Calculations on a (111)-oriented surface of L12 Pd3Sc in #221 (9.1 Å thick film) with GGA-PBE yield a density of electronic states g(E) within roughly 0.2 eV on either side of the Fermi level of 0.690 states/eV per atom. Calculations on a (101)-oriented surface of tetragonal Ni2S2Tl in #139 (3.6 Å thick film) with GGA-PBEsol yield a density of electronic states g(E) within roughly 0.2 eV on either side of the Fermi level of 0.611 states/eV per atom. With r²SCAN, we obtain for a (110)-oriented surface of tetragonal Au2CuSn in #99 (7.5 Å thick film) a density of electronic states g(E) within roughly 0.2 eV on either side of the Fermi level of 0.343 states/eV per atom. Calculations on a (11-20)-oriented surface of rhombohedral C3Ge5Si2 in #160 (5.2 Å thick film) with r²SCAN yield a density of electronic states g(E) within roughly 0.2 eV on either side of the Fermi level of 0.273 states/eV per atom. Calculations on the (110) surface of LuAuSn in F-43m (7.1 Å film) with r²SCAN yield a density of electronic states g(E) within roughly 0.2 eV on either side of the Fermi level of 0.903 states/eV per atom. With GGA-PBE, we obtain for trigonal AuPdSn2 in #164 a density of electronic states g(E) within roughly 0.2 eV on either side of the Fermi level of 0.387 states/eV per atom and an avg. Fermi velocity v_F of 8.967 10⁵ m/s. With GGA-PBE, we obtain for a (100)-oriented surface of orthorhombic CHf2Si in #31 (4.8 Å thick film) a density of electronic states g(E) within roughly 0.2 eV on either side of the Fermi level of 0.770 states/eV per atom. Calculations on a (101)-oriented surface of tetragonal Co2Ge2La in #139 (3.8 Å thick film) with r²SCAN yield a density of electronic states g(E) within roughly 0.2 eV on either side of the Fermi level of 0.419 states/eV per atom. With GGA-PBEsol, we obtain for a (100)-oriented surface of orthorhombic CSi2 in #74 (7.7 Å thick film) a density of electronic states g(E) within roughly 0.2 eV on either side of the Fermi level of 0.295 states/eV per atom. With GGA-PBE, we obtain for a (111) film of Mg2Sn (about 12 Å thick, with Hg for the outermost Mg) a density of electronic states g(E) within roughly 0.2 eV on either side of the Fermi level of 0.153 states/eV per atom. Calculations on a (11-20)-oriented surface of hexagonal HfMoN2 in #187 (4.4 Å thick film) with revPBE yield a density of electronic states g(E) within roughly 0.2 eV on either side of the Fermi level of 0.670 states/eV per atom. With RPBE, we obtain for PtNiGe in Pmmn a density of electronic states g(E) within roughly 0.2 eV on either side of the Fermi level of 0.502 states/eV per atom. With GGA-PBE, we obtain for a (100)-oriented surface of tetragonal Al4CuRh in #97 (12.1 Å thick film) a density of electronic states g(E) within roughly 0.2 eV on either side of the Fermi level of 0.442 states/eV per atom. With GGA-PBE, we obtain for a (110)-oriented surface of orthorhombic ordered Ta0.5Nb0.5Ga3 in #67 (11.5 Å thick film) a density of electronic states g(E) within roughly 0.2 eV on either side of the Fermi level of 0.526 states/eV per atom. Calculations on a freestanding sheet of trigonal HfTe2 in #164 (1-layer) with PBE+D3(BJ) yield a density of electronic states g(E) within roughly 0.2 eV on either side of the Fermi level of 0.291 states/eV per atom. With WC, we obtain for a (10-10)-oriented surface of rhombohedral AgAu in #166 (4.2 Å thick film) a density of electronic states g(E) within roughly 0.2 eV on either side of the Fermi level of 0.312 states/eV per atom.